DFT results

1. Sn5Ge6Si5 in P1, no. 1, Sn_Ge^{×} center (site 5 of 6), 32 atoms per supercell, pure elements as reference: DFT-PBEsol defect formation energy 0.0 eV
2. RuRh4Pt7 in P-3m1, no. 164: optB86b-vdW density of states within about 0.4 eV of the Fermi level 1.545 states/eV per atom
3. Ti4Ag2Al9Fe in Cm, no. 8, dopants on nearby sites: EAM (force field) interaction energy of the pair (negative for attraction) 0.178 eV
4. Li4SeO5 in C2/c, no. 15, Nb_Se center, 1 out of 4: SCAN (remark: doubtful: it includes the strain energy of another functional's geometry) substitution energy -4.8 eV